First-principles data

Crystal, Case, Theory, Remark, Result
gas-phase reaction SiCl3CH3 → SiCl2CH2 + HCl, -, PBE0-D3(BJ), -, "298 K enthalpy of reaction 346.9 kJ/mol; ΔS_rxn (298 K, 1 bar) 151 J/(mol K)"
gas-phase reaction La(OEt)3 → LaH(OEt)2 + MeCHO, -, CCSD(T)//PBE0-D3(BJ), not checked against measurements, "molar enthalpy of reaction, Δ_rH_m, at 298 K 242.9 kJ/mol"
the gas-phase reaction SiBr3Cl → SiBr2Cl + Br, -, RPBE//PBE0-D3(BJ), -, 298 K enthalpy of reaction 321.1 kJ/mol
gas-phase reaction MoCl5 + Si(OH)(OSiH3)3 → Mo(OSi(OSiH3)3)Cl4 + HCl, second reactant: a molecular model of a lone silanol; surface modeled: silica, r²SCAN-D4//ωB97X-D3(BJ), not checked against measurements, H(products) − H(reactants) at 298 K -38.7 kJ/mol
gas-phase reaction SnCl3(OtBu) → SnCl3(OH) + Me2C=CH2, -, r²SCAN-D4//PBE0-D3(BJ), not checked against measurements, "molar enthalpy of reaction, Δ_rH_m, at 298 K 69.1 kJ/mol"
the gas-phase reaction Hf(MeCp)2Me(OMe) + NH3 → Hf(MeCp)Me(NH2)(OMe) + MeCpH, -, CCSD(T)//PBE0-D3(BJ), not checked against measurements, "molar enthalpy of reaction, Δ_rH_m, at 298 K 69.6 kJ/mol"
gas-phase reaction CH3C(CH2)OH → CH2C(CH2)OH + H, -, PBE0-D3(BJ), not checked against measurements, "298 K enthalpy of reaction 361.3 kJ/mol; ΔS_rxn (298 K, 1 bar) 116 J/(mol K)"
the gas-phase reaction SiH3(NsBu2) → SiH(NsBu2) + H2, -, ωB97M(2)//PBE0-D3(BJ), -, "molar enthalpy of reaction, Δ_rH_m, at 298 K 145.6 kJ/mol"
reaction of Ta(CH3)3Cl2 with Si2H6 to form Ta(SiH3)(CH3)3Cl and SiH3Cl in the gas phase, -, r²SCAN-D4//ωB97X-D3(BJ), not checked against measurements, H(products) − H(reactants) at 298 K 99.0 kJ/mol
gas-phase reaction cyclo[C(CH2CH3)CH2CH2CH2CH2CH] → cyclo[C(CHCH2)CH2CH2CH2CH2CH] + H2, -, CCSD(T)//PBE0-D3(BJ), not checked against measurements, 298 K enthalpy of reaction 111.1 kJ/mol
gas-phase insertion TiCpCl3 + SiH2 → Ti(SiH2Cl)CpCl2, -, PBE0-D3(BJ)//ωB97X-D3(BJ), the same calculation in ωB97M-V missed its lab check on transition metals' reaction enthalpies, H(products) − H(reactants) at 298 K -205.7 kJ/mol
gas-phase reaction Co(iPr-amd)2 → Co(CH3CH(CH3)NC(CH3)NCHCH3)(iPr-amd) + CH3, "iPr-amd: N,N'-diisopropylacetamidinate", RPBE//PBE0-D3(BJ), not checked against measurements; a ground state's spin is unsure, 298 K enthalpy of reaction 216.1 kJ/mol
gas-phase reaction B(OiPr)3 + HF → BF(OiPr)2 + iPrOH, -, PBE0-D3(BJ), not checked against measurements, "molar enthalpy of reaction, Δ_rH_m, at 298 K -11.2 kJ/mol; ΔS_rxn at 298 K and 1 bar 57 J/(mol K)"
gas-phase reaction P(nPr)3 → PH(nPr)2 + propene, -, ωB97M(2)//PBE0-D3(BJ), not checked against measurements, "molar enthalpy of reaction, Δ_rH_m, at 298 K 105.0 kJ/mol"
gas-phase reaction GaMe2(nPr) → GaHMe2 + propene, -, ωB97M(2)//PBE0-D3(BJ), not checked against measurements, "molar enthalpy of reaction, Δ_rH_m, at 298 K 104.0 kJ/mol"
gas-phase reaction Nb((CH3)3CN)(N(CH3)2)3 → Nb((CH3)3CN)(N(CH3)2)2 + N(CH3)2, -, CCSD(T)//PBE0-D3(BJ), not checked against measurements, 298 K enthalpy of reaction 351.1 kJ/mol
gas-phase reaction SiCl3N(C(CH3)(NCH(CH3)2))(CH(CH3)2) → CH3CH(CH3)NC(CH3)NC(CH3)CH3 + SiHCl3, -, CCSD(T)//PBE0-D3(BJ), not checked against measurements, 298 K enthalpy of reaction 163.3 kJ/mol
gas-phase reaction W(CH3)6 → W(CH2)(CH3)4 + CH4, -, RPBE//PBE0-D3(BJ), "not checked against measurements; a species has a lower, rearranged form", 298 K enthalpy of reaction -48.4 kJ/mol
gas-phase reaction Al(C2H5)3 → Al(C2H5)2(CH2) + CH3, -, RPBE//PBE0-D3(BJ), not checked against measurements, 298 K enthalpy of reaction 307.3 kJ/mol
gas-phase reaction Al(CH3CH(CH2)CH3)2(hfac) → Al(CH3CH(CH2)CH3)(hfac) + CH3CH(CH2)CH3, hfac: hexafluoroacetylacetonate, ωB97M(2)//PBE0-D3(BJ), not checked against measurements, 298 K enthalpy of reaction 245.0 kJ/mol
gas-phase reaction GeH3(iBu) → GeH4 + Me2C=CH2, -, PBE0-D3(BJ), not checked against measurements, "molar enthalpy of reaction, Δ_rH_m, at 298 K 97.9 kJ/mol; ΔS_rxn at 298 K and 1 bar 135 J/(mol K)"
gas-phase reaction CH3CHCHC(CH3)O → CH3C(O)CHCHCH2 + H, -, PBE0-D3(BJ), not checked against measurements, "298 K enthalpy of reaction 337.4 kJ/mol; ΔS_rxn (298 K, 1 bar) 116 J/(mol K)"
the gas-phase reaction Al(C2H5)Cl2 → Al(CH2)Cl2 + CH3, -, RPBE//PBE0-D3(BJ), not checked against measurements, 298 K enthalpy of reaction 315.4 kJ/mol
gas-phase reaction SiH3N(C(CH3)(NCH3))(CH3) → SiH3N(C(CH3)(N))(CH3) + CH3, -, r²SCAN+rVV10//PBE0-D3(BJ), not checked against measurements, 298 K enthalpy of reaction 299.9 kJ/mol
the gas-phase reaction ZrCp(NMe2)3 → ZrCpH(NMe2)2 + MeN=CH2, -, r²SCAN-D4//PBE0-D3(BJ), not checked against measurements, "molar enthalpy of reaction, Δ_rH_m, at 298 K 183.7 kJ/mol"
gas-phase protolysis WH2Cp2 + N2H4 → WH2(NH2NH)Cp + CpH, -, PBE0-D3(BJ)//ωB97X-D3(BJ), the same calculation in ωB97M-V missed its lab check on transition metals' reaction enthalpies, H(products) − H(reactants) at 298 K 137.7 kJ/mol
gas-phase reaction InH2(iPr) → InH3 + propene, -, CCSD(T)//PBE0-D3(BJ), not checked against measurements, "molar enthalpy of reaction, Δ_rH_m, at 298 K 81.1 kJ/mol"
gas-phase addition pathway from MoO2F2 + CH4 to Mo(CH3O)(OH)F2, -, PW6B95-D3(BJ)//ωB97X-D3(BJ), not checked against measurements, H(products) − H(reactants) at 298 K 142.2 kJ/mol
gas-phase reaction BH2(nPr) → BH3 + propene, -, ωB97M(2)//PBE0-D3(BJ), not checked against measurements, "molar enthalpy of reaction, Δ_rH_m, at 298 K 130.1 kJ/mol"
gas-phase reaction Mo(cyclo[CH2CHCHCHCHCHCH])(CO)2 + B(OH)(OSiH3)2 → MoH(cyclo[CH2CHCHCHCHCHCH])(OB(OSiH3)2)(CO)2, second reactant: a molecular model of boron's hydroxyl; surface modeled: silica, PW6B95-D3(BJ)//ωB97X-D3(BJ), not checked against measurements, H(products) − H(reactants) at 298 K -74.2 kJ/mol
gas-phase reaction CH3C(CH3)NC(CH3)O → CH3C(CH3)N + CH3CO, -, CCSD(T)//PBE0-D3(BJ), not checked against measurements, 298 K enthalpy of reaction 316.5 kJ/mol
gas-phase reaction Pt(CH3)2(CO)2 → Pt(CO)2 + C2H6, -, r²SCAN-D4//PBE0-D3(BJ), not checked against measurements, 298 K enthalpy of reaction 4.8 kJ/mol